Computed values

formula, symmetry, case, expt., theory, remark, result
monoclinic HfO₂(1̄11) hydroxylated to 2.3 bridged and 2.3 terminal OH groups/nm², -, "C atom (in C7H12HfNO; bonded to H, 2 C and Hf; one of 5 alike) of the adsorbed product of the step O-Hf(C5H5)(NMe2)2* + H2O → O-Hf(C5H5)(NMe2)(OH)* + HNMe2 (earlier: HfCp(NMe2)3 binds at O-H and loses NMe2 as HNMe2), adsorption density 0.76 nm⁻²", -, PBEsol ΔSCF on r2SCAN+rVV10 geometries, "its lab check passed, but had no case like this; the product may have lower forms", "C 1s core-level binding energy (CLBE, from the surface's pre-adsorption vacuum level, aligned to one measured peak) 289.93 eV"
amorphous phase of In-Ga-Zn-O with 4:2:3 cation stoichiometry, -, "Zn atom (bonded to 5 O; 3.73 Å from the defect) at an O vacancy holding one H (charge +1; as H on metal; the missing O was bonded to 2 In and 1 Zn; nearest metals In at 2.0 Å, Zn at 2.1 Å, In at 2.1 Å, Ga at 3.5 Å and In at 3.5 Å)", -, LAK on r2SCAN geometries, such values missed their lab check; a learned potential made the glass, C_Q(⁶⁷Zn) 21.4 MHz
ZrO₂ in the antipolar Pbca structure with a cation-site Si doping level of 9.38%, -, "unstressed, disorder represented by a single Zr₂₉Si₃O₆₄ quasirandom cell", -, r2SCAN+rVV10, -, ECN(Si) 4.5; mean interatomic distance from Si to its bonded neighbors 1.728 Å; ECN(Zr) 6.7; mean interatomic distance from Zr to its bonded neighbors 2.143 Å; ECN(O) 3.0; mean interatomic distance from O to its bonded neighbors 2.064 Å
wurtzite Al0.67Sc0.33N with Y on 16.7% of the cation sites, -, "(0001) film at +1% biaxial strain, one quasi-random Al24Sc16Y8N48 cell", -, r2SCAN+rVV10, this method missed its lab check, squared thickness-mode coupling factor k_t² 30.9 %
OH on Si-terminated Mo₅Si₃(110), -, -, -, rev-vdW-DF2, this method missed its lab check, formation energy relative to H₂O(g) and H₂(g) -1.00 eV
"Ru (0001), bare", -, "reaction Ru(chd)(CO)3 → Ru(chd)(CO)3* (between the inhibitors; Ru(chd)(CO)3 = tricarbonyl(1,3-cyclohexadiene)ruthenium) at a full inhibitor layer of pyridine (bound by pyridine → pyridine*; 2.5 per nm²), lateral cell area: 1.57 nm²", -, optB88-vdW//r2SCAN+rVV10, "not checked against measurements; the inhibitors move aside, over an unknown barrier", "reaction energy to the adsorbed products, relative to the separated reactants -2.01 eV"
C interstitial in an Ru(0001)/amorphous HfO₂/Ru(0001) stack, -, "d = 1.0 Å from the electrode's outermost plane, interface 1, 10.5×10¹³ cm^-2", -, HSE06, one site in one model; run without spin, defect-induced gain in Bader electrons of the electrode -0.67; Bader effective charge of the C atom (negative = electrons gained) -0.79 e
polar orthorhombic (Pca21) Hf0.5Zr0.5O2 with Ti on 6.25% of the cation sites, -, "(111) film at -2% biaxial strain, one quasi-random Hf15Zr15Ti2O64 cell, single domain, axis 1 the long one and 3 along the polarization as counted from fluorite", -, LDA, not checked against measurements, elastic constant C11 454 GPa; elastic constant C22 416 GPa; elastic constant C33 380 GPa; elastic constant C23 142 GPa; elastic constant C13 148 GPa; elastic constant C12 196 GPa
the gas-phase dissociation WH⁻ → W + H⁻, -, -, -, ωB97M-V//ωB97X-D3(BJ), "not checked against measurements; includes a large, rough spin-orbit shift; a ground state's spin is unsure", dissociation energy D_0 3.10 eV
gas-phase reaction Al(N(CH3)2)(CH3)2 → Al(CH3) + N(CH3)3, -, -, -, PBE0-D3(BJ), not checked against measurements, "298 K enthalpy of reaction 257.3 kJ mol⁻¹; ΔS_rxn (298 K, 1 bar) 124 J/(mol K)"
dissociative attachment of an electron to an isolated Ir(O₂CH) molecule yielding O₂CH⁻ and atomic Ir, -, -, -, PBE0-D3(BJ)//ωB97X-D3(BJ), not checked against measurements; a ground state's spin is unsure, reaction threshold energy from thermochemistry at 0 K -0.35 eV
α-cristobalite SiO2(101) with 4.9 single silanols per nm², -, "O atom (in Cl3HfOZn; bonded to Zn and Hf) of the adsorbed product of the step Zn-O-H* + HfCl4 → Zn-O-HfCl3* + HCl (earlier: ZnMe2 binds at O-H and loses Me as CH4, then H2O replaces the grafted group's Me with OH, releasing CH4), coverage 0.61 per nm²", -, r2SCAN ΔSCF on r2SCAN+rVV10 geometries, not checked against measurements; the product may have lower forms, oxygen 1s core-electron binding energy shift (ΔCEBE) from O bonded to 2 H in gaseous H₂O -3.42 eV; initial-state part of BE(O 1s) − BE(1s of O bonded to 2 H in H₂O gas) 0.17 eV; final-state contribution to the O 1s core-level shift relative to O bonded to 2 H in gas-phase H₂O -3.59 eV
amorphous Si3N4 with 4.3 F and 4.3 NH per nm², -, "reaction Hf(NMe2)4 → Hf(NMe2)3* + NMe2* (opening one of the surface's Si-N bonds; Hf(NMe2)4 = tetrakis(dimethylamido)hafnium), 1.16 nm² cell", -, optB88-vdW//r2SCAN+rVV10, r2SCAN+rVV10 missed its lab check on barriers; crowded by its periodic images; its edge-sharing tetrahedra may be unusually reactive; one patch of a glass that a learned potential made; the saddle may be that of another motion; the slab has a lower form, "ETS − EIS, with the adsorbed state as initial state (IS) 0.34 eV; transition-state level, with the zero of energy at the separated reactants -1.15 eV"
gaseous IrI⁺, -, "quartet, cation of: iridium monoiodide", -, ωB97X-D3(BJ), the ion may have a lower form, stockholder (Hirshfeld) charge on Ir 0.59 e; stockholder (Hirshfeld) charge on I 0.41 e; Hirshfeld spin on Ir 2.31; Hirshfeld spin on I 0.69
AlF* + H* → Al* + HF* on the Ir(111) surface, -, -, -, rev-vdW-DF2, this method puts whole depositions too far uphill, reaction energy at infinite separation of the adsorbed species 2.42 eV
Al₃Ta, I4/mmm, "(211)-oriented surface, outer planes as cut: Al/Ta/Al/Al at depths of 0.0/0.4/0.8/1.3 Å, axes: 3.8 × 3.8 × 8.6 Å", "Al3Ta (phase not stated): work function 3 eV (1500 K, approximate)", optB88-vdW//rev-vdW-DF2, not checked against measurements, work function 4.13 eV
Mn_1 on Ta(110), -, -, -, PBEsol, the same calculation in r2SCAN+rVV10 missed its lab check on metal adatoms, "adatom adsorption energy E_ads (gas-phase atom as zero, negative if bound) -3.849 eV"
PtAl, P2₁3, "isolated 2.19 nm thick (100) slab, N = 18 atomic layers, both surfaces ending in Al/Pt, truncated 0.92 Å above the next Al/Pt layer, T = 300 K, J ∥ lower-conductance in-plane <100> axis, atomic-sphere-projected weights", -, r2SCAN, -, "ballistic conductance projected onto layer 7 from the top (Al + Pt), normalized to the total 3.3 %; ballistic conductance projected onto layer 8 from the top (Al + Pt), normalized to the total 3.4 %; ballistic conductance projected onto layer 9 from the top (Al + Pt), normalized to the total 3.0 %; ballistic conductance projected onto layer 10 from the top (Al + Pt), normalized to the total 3.3 %; ballistic conductance projected onto layer 11 from the top (Al + Pt), normalized to the total 3.5 %; ballistic conductance projected onto layer 12 from the top (Al + Pt), normalized to the total 4.0 %"
"Si(100)-(2×1), with one H on each dimer atom", -, "band of the symmetric Si-Cl stretch of Cl bonded to Si (mixed with the motion of the slab's own bonds; Si-Si stretch of Si bonded to three Cl and Si; one mode per cell) at the reacting site after the step Si-H* + SiCl4 → Si-SiCl3* + HCl, 1.2 nm² cell", -, PBEsol, the product may have lower forms, mean bond length ⟨r⟩ of the stretching bonds 2.055 Å
"aqueous cleavage of the Si-N bond of Si(OH)-NH at a corner of the cage Si4(NH)6, whose other corners bear H (a cluster model of silicon nitride) by acid hydrolysis with H3O⁺", -, "3 added explicit waters, c(etchant) = 1 mol/L, along the associative path", -, ωB97M-V/SMD//B3LYP-D4, this method missed its lab check; the change with temperature is unreliable; ωB97M-V's Si-N barriers are far below those from measured etch rates, "maximum Gibbs energy rise from the reactants or any minimum to a later transition state at 80 °C 19.4 kJ mol⁻¹; log₁₀(k_TST/s⁻¹) per bond (80 °C, [etchant] = 1 M) 10.0; maximum Gibbs energy rise from the reactants or any minimum to a later transition state at 160 °C 29.9 kJ mol⁻¹; log₁₀(k_TST/s⁻¹) per bond (160 °C, [etchant] = 1 M) 9.3"
amorphous In-Ga-Zn oxide (In:Ga:Zn = 1:3:2), -, "Ga atom (neighbours O at 1.83, 1.86, 1.98 and 2.01 Å; nearest metal Ga at 2.77 Å; 1.79 Å from the defect) at an O vacancy (charge +1; the missing O was bonded to 1 In and 2 Ga; nearest metals Ga at 1.8 Å, Ga at 1.8 Å, In at 2.5 Å, Ga at 3.0 Å and Zn at 3.2 Å)", -, LAK on r2SCAN geometries, not checked against measurements; a learned potential made the glass; the isotropic part lacks core polarization; this form is never the stable one in HSE06, isotropic average Tr(A)/3 of the ⁶⁹Ga hyperfine tensor 627 MHz; smallest-magnitude principal value of the ⁶⁹Ga hyperfine tensor 575 MHz; intermediate-magnitude principal value of the ⁶⁹Ga hyperfine tensor 578 MHz; largest-magnitude principal value of the ⁶⁹Ga hyperfine tensor 728 MHz
short-circuited W(110)/Pca2_1-Hf₀.₅Zr₀.₅O₂(001)/W(110) heterostructure, -, "8 cation planes thick, ordered alloy, bcc W strained to fit the film, abrupt single-domain model, polarization counted from cubic fluorite, with 1/2 O removed for each outermost cation at its top interface, polarized away from the top interface", -, PBEsol with a finer k-mesh on r2SCAN+rVV10 geometries, not checked against measurements; includes any change in the interface's reconstruction, uncorrected oxygen removal energy at the stoichiometric interface with respect to O₂ at 0 K 4.22 eV per O removed
gaseous Cu(acac)(NH3), -, name: (acetylacetonato)(ammine)copper, -, binary-encounter-Bethe (BEB) theory on Hartree-Fock orbitals with an ωB97M-V threshold, not checked against measurements; its ionization threshold is unsure; Hartree-Fock's electronic state may differ from DFT's, "σ_ion (total, electron impact, 8 eV) 0.253 Å²; σ_ion (total, electron impact, 10 eV) 0.825 Å²; σ_ion (total, electron impact, 12 eV) 1.44 Å²; σ_ion (total, electron impact, 15 eV) 2.78 Å²; σ_ion (total, electron impact, 20 eV) 6.33 Å²; σ_ion (total, electron impact, 30 eV) 12.3 Å²"
one Rh atom on free-standing graphene with a divacancy whose 4 rim atoms are replaced by N, -, -, -, r2SCAN+rVV10, "not checked against measurements; the atom falls into the opening, which then holds it; leaving the opening costs more", energy barrier for passing through the monolayer from the landing site 0.00 eV
"(Ca, Ta)-codoped w-GaN with Ca on 16.7% and Ta on 8.33% of cation sites", -, "unstressed, disorder represented by a single Ga₃₆Ca₈Ta₄N₄₈ quasirandom cell", -, r2SCAN, not checked against measurements, "open-circuit LA velocity along c, vL^D 6.65 km/s"
BH(PH₃)⁻(g) → BH⁻(g) + PH₃(g), -, -, -, ωB97M-V//ωB97X-D3(BJ), not checked against measurements, dissociation energy D_0 0.99 eV
amorphous Ga2O3, -, "O atom (neighbours Ga at 1.87 Å (which has 4 O), Ga at 1.88 Å (5 O), Ga at 2.02 Å (5 O); 2.95 Å from the defect) at an O vacancy holding one H (charge 0; as H on metal; the missing O was bonded to 3 Ga; nearest metals Ga at 1.9 Å, Ga at 2.0 Å, Ga at 3.0 Å, Ga at 3.0 Å and Ga at 3.0 Å)", -, LAK on r2SCAN geometries, a learned potential made the glass; this form is never the stable one in HSE06, s-projected atomic spin population (PAW sphere) 0.006 electrons; np↑ − np↓ within the atomic PAW sphere 0.061 electrons
"cadmium-doped ZnO, rocksalt phase, doping level 33.3% of cation sites", -, "unstressed, disorder represented by a single Zn₃₂Cd₁₆O₄₈ quasirandom cell", -, PBEsol, the same calculation in r2SCAN+rVV10 missed its lab check, energy referenced to the wurtzite polymorph 160.0 meV per formula unit
AlN, P6₃mc, "periodically ordered alloy containing 1 Sn_Al per 8 Al lattice sites, wurtzite-type, uncharged Al₇SnN₈ cell in space group P3m1, [0001] tensile loading with all other stresses relaxed to zero", -, RPBE, -, true stress in tension at 1% strain 2.67 GPa; true stress in tension at 2.5% strain 6.76 GPa; true stress in tension at 5% strain 13.4 GPa; true stress in tension at 7.5% strain 19.3 GPa; true stress in tension at 8.8% strain 21.7 GPa; true stress in tension at 10% strain 23.7 GPa
P in place of one Si atom in the top plane of the Si-terminated hexagonal MoSi2(10-11) surface, -, -, -, rev-vdW-DF2, -, perpendicular height of phosphorus measured from the outermost atoms of the clean surface -0.08 Å; shift of P from its lattice site 0.12 Å; shortest P–Si distance 2.32 Å; shortest P–Mo distance 2.52 Å; atoms-in-molecules (AIM) charge of phosphorus -0.71 e; largest host-lattice atomic displacement u_max 0.09 Å
5-fold site on the ScF₃(100) surface, -, "reaction Sc* + 3 F* + HNMe2(g) → Sc vacancy + ScF2(NMe2)(g) + HF(g) at a top Sc atom (originally bonded to 5 F), lateral cell area of 1.62 nm²", -, r2SCAN+rVV10, this method missed its lab check on which materials etch; the vacancy's form may be peculiar to r2SCAN+rVV10, energy of the overall reaction per atom removed 6.63 eV
low-k organosilicate glass (SiCOH) with a 1:3 CH3:Si ratio (Si₃₀C₁₀O₅₅H₃₀ supercell), -, "reaction Si-O + H2O → Si-OH + H-O of one molecule with one Si-O bond, at a typical Si–O–Si linkage of 132°, breaking bond 1.62 Å, target Si bonded to 4 O, leaving O to 2 Si", -, r2SCAN+rVV10, the glass is a bond-switching model, theoretical HOMO–LUMO gap at Γ of the initial molecule-free cell 6.16 eV; theoretical Γ-point band gap of the supercell in the pre-reaction complex 5.71 eV; theoretical supercell bandgap at the Γ point in the transition state 5.89 eV; theoretical Eg(Γ) of the product cell 6.02 eV